Computed values

[r²SCAN] orthorhombic MnNi₃ (Pmmm): zz component of the Mn electric-field-gradient tensor in its principal axis system = 0.74 ×10²¹ V/m², EFG asymmetry parameter η at the Mn site = 0.55, absolute value of eQV_zz/h at the manganese nucleus = 5.87 MHz, highest nuclear quadrupole resonance frequency of manganese = 1.67 MHz
[r2SCAN+U] BaMnO(BO3) (Pnma): bulk modulus B = 93 GPa
[r²SCAN] rhombohedral Ca₃Cu₂Ga₇ (R-3m): Im ε_inter at ħω = 0.5 eV = 88, Im ε_inter at ħω = 0.75 eV = 49, Im ε_inter at ħω = 1 eV = 38, Im ε_inter at ħω = 1.25 eV = 36, Im ε_inter at ħω = 1.5 eV = 26, Im ε_inter at ħω = 2 eV = 19
[r2SCAN+U] rhombohedral Ni₂FeNbO₆ (R3): elastic stiffness constant C15 = -1.4 GPa
[r²SCAN] orthorhombic Y₃RuO₇ (Amm2): Pugh's ratio B/G = 1.71, compressional wave velocity = 6.48 km/s, transverse sound velocity = 3.72 km/s, mean sound speed = 4.13 km/s, θD = 526 K, minimal lattice thermal conductivity (k_min) = 1.4 W/(m·K)
[r²SCAN] orthorhombic VCo₂Pt₂ (Cmcm): m(V) = -1.27 μ_B
[r2SCAN+U] AcAl2CrO6 (C2/c): m(Cr) = 2.47 μ_B
[r²SCAN] orthorhombic Ca₂Cu₂Si₃ (Cmcm): average Bader volume per Ca atom = 13.0 Å³, average Bader volume per Cu atom = 15.7 Å³, average Bader volume per Si atom = 22.5 Å³
[r²SCAN] trigonal Cd₂OS (P3m1): average Bader charge of Cd = 1.06 e, average Bader charge of O = -1.20 e, average Bader charge of S = -0.93 e
[r²SCAN] rhombohedral Hf₄C₂S (R-3m): total magnetic moment per atom = 0.0 μB/atom
[r²SCAN] YbFe2 (P63/mmc): mean atomic volume = 17 A^3/atom
[r²SCAN] hexagonal MgFe₆Sn₆ (P6/mmm): resistivity–mean free path product along the worst axis = 83.1 ×10⁻¹⁶ Ω m²